Simulation summary

FeCuO₂ in P4₁ by r²SCAN → calculated least direct gap 1.15 eV
HfGa₂S₄ in P3m1 by HSE → calculated least direct gap 2.37 eV
CaRbSb in P4/nmm by r2SCANh → calculated least direct gap 2.61 eV, density 3.33 g/cm³, energy above competing phases -99 meV/atom
CeLa₂O₅ in Pbam by HSE → calculated least direct gap 3.80 eV